Q: What does DFT (r2SCAN) give for W3Pd on amorphous ZrO2 (remark: a learned potential made the glass)?
A: The work function of the separated electrode is 4.369 eV and the W_sep (unrelaxed) is 2.425 J/m^2.

Q: What does HSE06 with spin–orbit coupling give for the junction between Al0.0625Ga0.9375As0.625P0.375 and GaAs on GaAs(001)?
A: The conduction band step from the first layer to the second layer is -0.222 eV, the valence band step from the second layer to the first layer is -0.143 eV, the calculated bandgap of the first layer is 1.669 eV and the calculated bandgap of the second layer is 1.304 eV.

Q: What does r²SCAN+rVV10 give for F-43m BP (111)B on P6_3/mmc BN (0001)?
A: The work of separation is 0.34 J/m^2, the minimum atom–atom distance between film and substrate is 3.00 Å and the interface dipole Δ is 0.43 eV.

Q: What does r²SCAN+rVV10 give for P-3m1 Sb2Te (0001) on P3_121 BaZnO2 (0001)?
A: The minimum atom–atom distance between film and substrate is 1.98 Å and the interface dipole Δ is 1.00 eV.

Task: estimate the r²SCAN+rVV10 with HSE06 band edges result for P-4m2 HgCdTe2(100) [zincblende (110)] on P-43m Cu3TaTe4(110).
Answer: valence band step from the substrate to the film -0.06 eV and conduction band step from the substrate to the film -1.26 eV

Q: What does r²SCAN with HSE06 band edges give for ZrAg on a Ga2AsP (001) substrate (remark: this method failed its lab check)?
A: The Schottky barrier height for electrons is 0.88 eV and the Schottky barrier height for holes is 0.93 eV.

Task: estimate the DFT (r2SCAN) result for Bi3Lu on an a-HfO2 substrate (remark: a learned potential made the glass; this method failed a lab check: effective work function on HfO₂).
Answer: effective work function of the metal on the dielectric 3.636 eV

Task: estimate the r²SCAN+rVV10 result for Sb (0001)/Ru-ended RuSi (111).
Answer: work of separation 1.60 J/m^2, contact angle θ 0 deg and interface spacing 2.04 Å

Q: What does r²SCAN with HSE06 band edges give for AuGa2 on a Ge (110) substrate (remark: this method failed its lab check)?
A: The Schottky barrier height for electrons is 0.71 eV and the Schottky barrier height for holes is -0.06 eV.

Task: estimate the r²SCAN+rVV10 result for Fd-3m HfMo2(111) on Pm-3m YbHg(111).
Answer: work of separation 3.44 J/m^2, minimum atom–atom distance between film and substrate 2.99 Å and ΔΦ (film relative to the substrate) 2.27 eV

Q: What does r²SCAN+rVV10 give for I4/mcm Ir3Si (001) on P6_3/mmc BN (0001) (remark: this method failed a lab check: work of separation)?
A: The work of separation is 0.61 J/m^2.

Q: What does r²SCAN with HSE06 band edges give for HfMg on an a-HfO2 substrate (remark: a learned potential made the glass; doubtful)?
A: The Schottky barrier height for holes is 4.554 eV.

Task: estimate the HSE06 with spin–orbit coupling result for the junction between In0.25Ga0.75As0.0625P0.9375 and Ga0.25Al0.75As on Ga0.25Al0.75As(110).
Answer: conduction band step from the first layer to the second layer 0.096 eV, valence band step from the second layer to the first layer 0.059 eV, calculated bandgap of the first layer 1.821 eV and calculated bandgap of the second layer 1.975 eV

Task: estimate the r²SCAN with HSE06 band edges result for largely disordered CdHf on an a-HfO2 substrate, with 2 O/nm² at the interface (remark: a learned potential made the glass; doubtful).
Answer: Schottky barrier height for holes 4.361 eV

Q: What does r²SCAN with HSE06 band edges give for LaC2 on a Si (111) substrate (remark: this method failed its lab check)?
A: The Schottky barrier height for electrons is 0.23 eV and the Schottky barrier height for holes is 0.89 eV.

Q: What does r²SCAN+rVV10 give for Cmcm HfSi2(001) on P-31m Ta2N(11-2-1)?
A: The work of separation is 3.86 J/m^2, the minimum atom–atom distance between film and substrate is 2.32 Å and the ΔΦ (film relative to the substrate) is 0.00 eV.

Q: What does r²SCAN+rVV10 give for Fd-3m LuRh2 (111) on P4_2/mnm TiO2 (101)?
A: The minimum atom–atom distance between film and substrate is 2.14 Å and the interface dipole Δ is -0.74 eV.

Q: What does r²SCAN+rVV10 with HSE06 band edges give for Cr (100)/1L-GaSe (remark: the sheet didn't stay whole; this method failed a lab check: a barrier's change between two contacts, against spectra)?
A: The Schottky barrier height for electrons is 1.681 eV and the Schottky barrier height for holes is 1.307 eV.

Q: What does r²SCAN+rVV10 give for Ca (111)/TiAl-ended Ti3AlN (111)?
A: The work of separation is 2.25 J/m^2, the work of adhesion (limited to the metal's work of cohesion) is 1.12 J/m^2, the contact angle θ is 0 deg and the interface spacing is 2.67 Å.

Q: What does r²SCAN+rVV10 give for CoAl (110)/TiO2-ended SrTiO3 (001)?
A: The interface spacing is 1.88 Å.

Task: estimate the r²SCAN+rVV10 with HSE06 band edges result for I23 Bi12SiO20 (110) with a Pm-3m FeCo (110) overlayer (remark: this method failed a lab check: a barrier's change between two metals on one substrate).
Answer: Schottky barrier height for holes 1.91 eV

Task: estimate the DFT (r2SCAN) result for largely disordered Ag3Ru on an a-Al2O3 substrate, with 7 O/nm² at the interface (remark: a learned potential made the glass).
Answer: work function of the separated electrode 5.201 eV

Task: estimate the r²SCAN+rVV10 result for P-6m2 WN (0001) on Pnma Ni2Si (001).
Answer: work of separation 5.56 J/m^2, minimum atom–atom distance between film and substrate 2.43 Å and ΔΦ (film relative to the substrate) 0.75 eV

Task: estimate the a dielectric-dependent hybrid with spin–orbit coupling result for the junction between LaScO3 and KTaO3 on GdScO3(001) (remark: this method failed a lab check: barrier for electrons).
Answer: conduction band step from the first layer to the second layer -2.581 eV